[r²SCAN] Au₅Sn [P-1, No. 2]: first-neighbor distance r(Au–Au) = 2.90 Å, dNN(Au–Sn) = 2.95 Å
[r²SCAN] AgNi₅Se₈ [F-43m, No. 216]: dNN(Ni–Se) = 2.36 Å, dNN(Ag–Se) = 2.49 Å
[r²SCAN] NbNiRhGa [I-4m2, No. 119]: dNN(Nb–Ni) = 2.67 Å, dNN(Nb–Rh) = 2.67 Å, dNN(Ni–Ga) = 2.67 Å
[r²SCAN] SrCa₁₂Ag₆ [Im-3, No. 204]: first-neighbor distance r(Ag–Ag) = 2.72 Å, dNN(Ca–Ag) = 2.96 Å, dNN(Sr–Ca) = 3.90 Å